Simulation summary

Q: What does DFT (PBEsol) give for Fe2RuGa3 (P4/mmm)?
A: The bulk modulus is 194 GPa.

Task: estimate the vdW-DF-C09 result for MgHfNi4 (F-43m, No. 216).
Answer: volume 12.8 Å³ per atom

Q: What does PBEsol+SOC give for Mn2CoNi9 (P-3m1, No. 164)?
A: The density of states within about 0.4 eV of the Fermi level is 1.143 states/eV per atom, the largest spin moment on one atom is 3.278 μB and the largest orbital moment on one atom, in size is 0.088 μB.

Task: estimate the r2SCAN meta-GGA result for KTe (Pbam) (-1.6% biaxial strain in the (001) plane) (remark: doubtful).
Answer: mean electronic relative permittivity 6.479 and long-wavelength refractive index (mean over directions) 2.545

Task: estimate the HSE06 hybrid DFT result for PdIn2 (Fm-3m).
Answer: volume 21.9 Å³ per atom

Q: What does r2SCAN meta-GGA give for GaAl3N2As2 (P3m1, No. 156)?
A: The formation energy is -0.49 eV per atom.

Task: estimate the r2SCAN meta-GGA result for K2CuBi (Cmcm, No. 63).
Answer: calculated smallest direct gap 1.291 eV

Q: What does r2SCAN+rVV10 give for BTe (R3m)?
A: The density is 5.497 g/cm³, the mean distance to the nearest neighbour is 2.006 Å, the lattice constant a is 3.549 Å, the lattice constant c is 23.00 Å and the mean distance from the Te site to its 3 nearest neighbours is 2.303 Å.

Task: estimate the HSE06 hybrid DFT result for ScTi3N4 (Pm-3m, No. 221).
Answer: calculated band gap 0.00 eV

Task: estimate the WC result for ZrAuIn2 (P4/mmm, No. 123).
Answer: density of states within about 0.2 eV of the Fermi level 0.413 states/eV per atom and mean Fermi velocity 5.795 10⁵ m/s

Task: estimate the BEEF-vdW result for Nb2Ta2GeSi (P4mm).
Answer: density of states within about 0.2 eV of the Fermi level 0.555 states/eV per atom

Task: estimate the optB88-vdW result for Sr4PtPd (C2/m).
Answer: volume 38.8 Å³ per atom